A surface Zn atom (bonded to 4 O; 1.2 Å below the adsorbate-free surface's top heavy atom; one of 2 alike) beside intact adsorbed ClF3 on hydroxyl-terminated wurtzite ZnO(0001) with bridging OH at a surface density of 5.6 nm⁻² (θ = 0.92 nm⁻²) was studied in PBEsol ΔSCF on r2SCAN+rVV10 geometries (remark: its lab check passed, but had no case like this; the slab has an unscreened polarization field; partly dissociated, with a bond stretched by over 18%; the slab's own field lowers the top's lines by roughly 0.2 eV against the substrate's; at best metastable, as a reacted form is lower; a bond of the surface opens), where its Zn 2p3/2 BE shift from the substrate signal equals 0.53 eV.
CH3C(CH2)NCH on the Ni/Si-terminated NiSi(010) surface (b < a < c setting) was studied in optB88-vdW//rev-vdW-DF2 (remark: the same calculation in rev-vdW-DF2 missed its lab check), where its formation energy (gas-phase references: CH4, NH3, H2) equals 3.04 eV.
Within HISS, the point defect Ni_Y in C-type Y2O3 (6-fold O-coordinated Y site, mean distance 2.28 Å, total magnetic moment 1 μB for q = +2 and 0 μB for q = +1, metastable configuration for q = +2) (remark: the same atoms are lower as another defect; the carrier changes its orbital on the way; the host also self-traps holes; from an extrapolated curve; such barriers missed their lab check, and real ones can be far lower) is found to have a classical hole capture barrier at charge +1 from the configuration coordinate diagram of 0.04 eV.
Within DD-r2SCAN, the V_O–H_i center in ordered Hf0.5Zr0.5O2 [#7] (O site, 1 Hf + 2 Zr neighbours at a mean 2.11 Å, net moment 0 μB at charge +1 and 1 μB at charge 0) (remark: one charge is never the lowest (negative U); such barriers missed their lab check, and real ones can be far lower) is found to have a Marcus barrier height for electron trapping at the defect with charge +1 of 0.00 eV.
Within one-shot HSE06 on r2SCAN+rVV10 orbitals and geometries, a substrate-free Hf0.5Zr0.5O2 film 6 cation layers thick, cut parallel to the (-111) plane of the monoclinic P21/c crystal (Hf and Zr in alternate planes, with 2 H2O taken up on each face, doped with 1 Sr for Hf and 1 O vacancy per 44 Å² cell, dopants in the outermost cation layer at the face with the higher vacuum level before doping) (remark: not checked against measurements) is found to have an energy of solution of rock-salt SrO with formation of monoclinic HfO2 of -0.513 eV per Sr.
S-doped monoclinic HfO2 (P21/c) with S on 1.56% of anion sites (variable-cell relaxation to zero stress, Hf32O63S supercell) was studied in r2SCAN+rVV10, where its monoclinic angle β equals 99.0 ° and its cell volume normalized per cation site equals 34.33 Å³.
The 15 O atoms (those within 4 Å of the defect) at an O vacancy with one H 2.0 Å away (charge -1; as H on metal; the missing O was bonded to 1 In and 2 Ga; the metals nearest to the vacant site are Ga at 1.5 Å, In at 1.6 Å, Ga at 2.3 Å, Ga at 3.3 Å and Zn at 3.6 Å) in amorphous mixed oxide of indium, gallium and zinc in the atomic proportions 1:4:1 was studied in r2SCAN (remark: not checked against measurements; a learned potential made the glass; metals trap two of the electrons, and in HSE06 such forms are almost never as stable as charge +1; without the cell's charged background, about 0.2 eV higher per unit of positive charge), where its site-averaged initial-state O 1s CLBE shift relative to the same sites without the defect equals -0.13 eV.
Within rev-vdW-DF2, the reaction Ti(HN(CH3)2)(N(CH3)2)2CpN* → Ti(N(CH3)2)2CpN* + HN(CH3)2* on N/Ti-terminated TiN(100) (remark: this method missed its lab check; only an estimate, as no saddle converged) is found to have an activation energy from the adsorbed reactant of 0.27 eV.
Within r2SCAN+rVV10 with HSE06 band edges, the point defect Nb_Ge in triclinic ordered GeSe0.75S0.25 [#2] (ordered alloy, Wyckoff position 2i with 1 S and 2 Se neighbors at an average distance of 2.53 Å) is found to have a zero-phonon line for electron capture in charge state +1 of 0.91 eV, a reorganisation energy λ for electron capture by a centre of charge +1 of 0.49 eV and a classical CC-diagram barrier to nonradiative electron trapping by a defect of charge +1 of 0.09 eV.
The B_Ga–Ga_As center in zinc blende GaAs (charge -1, spin 1/2, about Cs symmetry, nucleus: Ga with 4 As at 2.46 to 2.47 Å, 6.21 Å from the atom with the most spin, mean of 2 alike) was studied in r2SCAN on HSE06 geometries (remark: the isotropic part lacks core polarization; in a test radical the isotropic part was over 25% off the all-electron value), where its isotropic hyperfine parameter a(⁶⁹Ga) equals 52.4 MHz and its ⁶⁹Ga anisotropic hyperfine parameter b (A∥ = a + 2b) equals 7.57 MHz.
Within r2SCAN+rVV10, a ferroelectric Pca2_1 Hf0.5Zr0.5O2(001) film sandwiched between N-terminated TiN(111) electrodes under short-circuit conditions (8 cation planes thick, ordered alloy, rock-salt TiN strained to fit the film, abrupt single-domain model, polarization counted from cubic fluorite, with 1 O removed for each outermost cation at its top interface, polarized away from the top interface) (remark: the same calculation in HSE06 missed its lab check) is found to have an electron Schottky barrier height with polarization pointing away from the interface of 2.25 eV, an n-type SBH (polarization into the interface) of 4.40 eV, a p-type SBH (polarization away from the interface) of 2.45 eV and a Schottky barrier for holes ΦBp (P toward the contact) of 0.30 eV.
The point defect Mo_Al in B3 AlSb (charge state +1, 2 unpaired electrons, free-carrier scattering neglected, defect concentration 1 × 10²⁰ cm⁻³) was studied in PBEsol (partly with r2SCAN force constants) + T-matrix and Boltzmann transport (remark: the same calculation in r2SCAN missed its lab check on dopants that give free carriers; the defect's scattering is probably a little low; leaves out scattering by the defect's spin or reorientation), where its κph at T = 200 K equals 30.0 W m⁻¹ K⁻¹, its κph at T = 400 K equals 16.9 W m⁻¹ K⁻¹ and its κph at T = 600 K equals 11.7 W m⁻¹ K⁻¹.
The point defect Si_Se in orthorhombic GeSe was studied in DD-RSH-CAM (remark: a further charge may be stable), where its most positive thermodynamically stable charge state equals 2 e.
Within rev-vdW-DF2, the band of the O-H stretch of hydrogen-bonded OH bonded to Si (one mode per cell) at the reacting site after the step O-HfBr3* + H2S → O-HfBr2(SH)* + HBr (earlier: HfBr4 binds at O-H and loses Br as HBr) on α-cristobalite SiO2(101) with a single-silanol density of 4.9 nm⁻² (supercell cross-section 1.6 nm²) (remark: not checked against measurements; the product may have lower forms) is found to have an out-of-plane IR intensity per cell of 220 km/mol.
Within PBEsol on HSE06 geometries, an O vacancy with added F (charge +1; 1.4 Å into the amorphous Al2O3 from the interface; nearest its centre are F at 0.0 Å, Al at 1.7 Å and O at 2.5 Å) in a stack of amorphous Al2O3 on cubic bixbyite In2O3(001) (remark: atoms' shifts narrowly missed their lab check; one small model of the interface) is found to have an initial-state shift in the 2p binding energy of one aluminum atom caused by the defect centered 2.9 Å away of 0.25 eV, an initial-state shift in the 1s binding energy of one oxygen atom caused by the defect centered 3.0 Å away of 0.40 eV, a defect-induced initial-state O 1s binding-energy shift for one atom 3.1 Å from the defect center (3rd highest value among 3 site types at that distance) of 0.21 eV, an initial-state O 1s shift from the defect for the 2nd highest-valued of 3 atom sorts at 3.1 Å from the defect's centre, averaged over 2 atoms of 0.29 eV, a defect-induced ΔEB(O 1s) (initial state, one atom 3.1 Å from the defect center, highest of 3 distinct values there) of 0.63 eV and an initial-state shift in the 1s binding energy of one oxygen atom caused by the defect centered 3.2 Å away of 0.25 eV.
H2* on Al/Ir-terminated IrAl(110) precovered with 4.9 I*/nm² (cell cross-section 1.02 nm^2) was studied in RPBE//rev-vdW-DF2 (remark: the same calculation in rev-vdW-DF2 missed its lab check on clean surfaces; it may split as it lands), where its Ead (negative = bound) equals 0.04 eV and its change in adsorbate binding energy from the clean surface (positive = weakened, negative = strengthened) equals 0.04 eV.
The band of the rock of CH3 bonded to C (mixed with the twist of CH2 bonded to Al and C; the higher in wavenumber of 2 such; one mode per cell) at the reacting site after the step O-H* + AlEt3 → O-AlEt2* + C2H6 on hydroxylated m-HfO2(-111) surface (OH coverage: 2.3 nm⁻² terminal, 2.3 nm⁻² bridging) (supercell cross-section 1.3 nm²) was studied in rev-vdW-DF2 (remark: not checked against measurements; the product may have lower forms), where its out-of-plane IR intensity per cell equals 0.6 km/mol.
Within r2SCAN+rVV10, polar orthorhombic (Pca21) Hf0.5Zr0.5O2 with Se on 1.56% of the anion sites (stress-free, one quasi-random Hf16Zr16O63Se cell) is found to have an ECN of Hf of 6.7, an average bond length lav of Hf of 2.137 Å, an ECN of Zr of 6.6, an average bond length lav of Zr of 2.149 Å, an ECN of O of 3.4 and an average bond length lav of O of 2.141 Å.
Within r2SCAN+rVV10 with HSE06 band edges, W on Zn's site in MgZnSe2 [P-4m2] (an ordered alloy) (remark: such peaks were too low in GaN) is found to have a PL peak position for radiative electron capture by the +2 charge state of 1.09 eV.
a single Mg atom adsorbed on Cu(111) was studied in r2SCAN+rVV10 (remark: this method missed its lab check on metal adatoms), where its Ead, free-atom reference (negative for exothermic adsorption) equals -2.058 eV.
free-standing 2H-MoSe2 monolayer with an adsorbed Mg atom was studied in r2SCAN+rVV10 (remark: such values missed their lab check), where its charge-state transition level (2+/+) referenced to the VBM equals -0.61 eV, its charge-state transition level (2+/+) under the CBM equals 2.18 eV, its CTL (+2/+1) w.r.t. vacuum equals -6.19 eV, its charge-state transition level (+/0) referenced to the VBM equals 0.90 eV, its charge-state transition level (+/0) under the CBM equals 0.67 eV and its CTL (+1/0) w.r.t. vacuum equals -4.68 eV.
The B_Si–C_Si center in 4H-SiC [#186] (4H structure, charge state 0, defect point group C1) was studied in r2SCAN (remark: further local modes may be missing), where its shortest C–C bond length at the defect equals 1.572 Å, its ⟨d(B–C)⟩ over 3 C neighbors of the defect B equals 1.644 Å and its total spin magnetic moment equals 1 μB.
Within PBEsol on rescaled r2SCAN geometries, the point defect F_i in hexagonal Hf [#194] (lowest-energy site, F coordinated by 6 Hf, F from HF with H2 released) (remark: not checked against measurements) is found to have a heat of solution without zero-point correction of -0.66 eV and a ΔE_sol (with r2SCAN ZPE correction) of -0.73 eV.
wurtzite GaN with Mg on 8.33% of the cation sites and Si on 8.33% of the cation sites ((0001) film at +2% biaxial strain, one quasi-random Ga40Mg4Si4N48 cell, single domain) was studied in LDA (remark: the same calculation in r2SCAN+rVV10 missed its lab check), where its clamped-film piezoelectric coefficient d33,f along the film normal equals 3.28 pm/V.